DFT results

When Cl2FRb (space group P4/mmm, tetragonal) (-0.5% strain applied along the [100] axis) is calculated with HSE, the volume is 27.8 Å³/atom. We ran r²SCAN on Ca2FSb (space group Pmmn, orthorhombic) and found that its volume is 25.3 Å³/atom. When intermetallic V5Cu (space group P2/m, monoclinic) is calculated with PET-MAD-S 1.6 (machine-learned potential), the volume is 12.9 Å³/atom. We ran LDA on ordered CoSi0.5Ge1.5 (space group Pn-3m, cubic) and found that its volume is 13.7 Å³/atom.